## wurtzite GaN [P6_3mc, no. 186], defect pair of scandium incorporated on the gallium sublattice and lithium incorporated on the gallium sublattice, charge -2, atom: Li with 4 N at 2.01 to 2.05 Å, part of the defect
r2SCAN results
Bader charge of Li (ground state): 0.83 e

## O2 on a Ge(100)-(2×1) slab whose dimers each hold one SH and one H, with all SH on the same side of the row, undissociated, 0.78 molecules/nm²
RPBE-D3//r2SCAN+rVV10 results
remark: not checked against measurements; at best metastable, as a reacted form is lower in r2SCAN+rVV10
adsorption energy (negative if bound): -0.08 eV

## one adsorbed Ni atom on an Al(100) substrate
transition-state theory on r2SCAN+rVV10 results
remark: this method missed its lab check on barriers; the adatom is metastable, as it's lower once it enters or rearranges the surface; the prefactor is assumed, and may be tenfold off
rate per path of hopping in the easiest direction (25 °C): 1.9e+06 s⁻¹
rate per path of hopping in the easiest direction (100 °C): 4.9e+07 s⁻¹
rate per path of hopping in the easiest direction (250 °C): 2.1e+09 s⁻¹
rate per path of hopping in the easiest direction (400 °C): 1.8e+10 s⁻¹

## polar o-ZrO2 with 6.25% of the cations replaced by La and 1.56% of the O sites left vacant as compensation, (111)-oriented film at -1% epitaxial strain, biaxial, one Zr30La2O63 special quasirandom structure, uniform switching through the Pbcm phase, oxygen ions passing through the cation planes
HSE06 on r2SCAN+rVV10 geometries results
calculated band gap (at the transition state): 4.82 eV

## reaction AlCpI2* → AlCpI* + I* on Al-terminated Ni2Al3(10-11)
optB88-vdW//rev-vdW-DF2 results
remark: the same calculation in rev-vdW-DF2 missed its lab check; an adsorbate's ring lies on the surface, and has nearly left its metal
activation barrier from the adsorbed reactant: 0.10 eV

## RhSi [Pnma, no. 62], tungsten incorporated on the silicon sublattice, chemical-potential range limited by precipitation of the pure elements or by vacancies forming spontaneously, without other compounds as competing phases
r2SCAN results
remark: not checked against measurements
solution energy (Rh-rich, W from bulk W): 1.97 eV
solution energy (Si-rich, W from bulk W): 3.66 eV

## Al2Y [Fd-3m, no. 227], defect pair of an aluminum vacancy defect and the oxygen interstitial
LAK + defect scattering theory results
remark: not checked against measurements
residual resistivity in the dilute limit: 47.2 μΩ cm per at.%

## Ge monovacancy near the interface between Al2O3 and Ge(001), in Ge, 7.6 Å from interface 1 (upper Ge(001) face in contact with Al2O3), site coordinated by 4 Ge
HSE06 results
remark: one site in one model; includes a wider rearrangement of the stack; a nearby site is lower; a lower state of another sort isn't counted; not converged with the cell's size; this method missed its lab check
effective correlation energy U (charge -3): 0.27 eV

## RuO2 [P4_2/mnm, no. 136], N bound to the Ru vacancy, N coordinated to 1 O, one O atom shifted from its own site onto the Ru sublattice
PBEsol on rescaled r2SCAN geometries results
remark: not checked against measurements; run without spin, though r2SCAN would give the crystal moments
binding energy of interstitial N to the vacancy (positive if they attract, without zero-point energy): 2.72 eV
binding energy of interstitial N to the vacancy (positive if they attract, with zero-point energy from r2SCAN): 2.69 eV

## the aqueous oxidation of the Si-Ge bond of Si(OH)2F-GeH3 (a cluster model of SiGe) by peracetic acid, 3 further explicit waters, etchant at 1 mol/L, multistep oxidation
ωB97M-V/C-PCM//B3LYP-D4 results
remark: this method missed its lab check; ωB97M-V's barriers for Ge and SiGe are far above those from measured etch rates
Gibbs energy barrier at 25 °C (largest rise from the reactants or any minimum reached first): 71.7 kJ/mol
log10 of the Eyring rate per bond in s⁻¹ (25 °C, 1 mol/L of etchant): 0.2

## a-C:H with 36 at.% H (modeled as C96H54), reaction C=C + HCl → C(Cl)-CH of one molecule with one C=C bond, at one 1.36 Å bond picked as typical, with the attacked C bonded to 3 C, and the double bond's other C to 3 C at angles of 117° and 117° to the bond, before the molecule comes
r2SCAN+rVV10 results
remark: the glass is a bond-switching model
Bader charge of the attacked C: -0.13 e
Bader charge of the double bond's other C: 0.08 e

## amorphous-phase Nb2O5, reaction Nb-O + HBr → Nb-Br + H-O of one molecule with one Nb-O bond, product state for one 2.09 Å Nb–O bond chosen for a low-energy transition state, attacked Nb bonded to 5 O, leaving O bonded to 2 Nb with a bond angle of 127°
r2SCAN+rVV10 results
remark: a learned potential made the glass; other bonds change too; the molecule falls apart with no barrier; the attacked bond doesn't fully break
Bader charge of the attacked Nb: 2.79 e
Bader charge of the leaving O: -1.26 e
Bader charge of the molecule's Br: -0.59 e
Bader charge of the transferred H: 0.64 e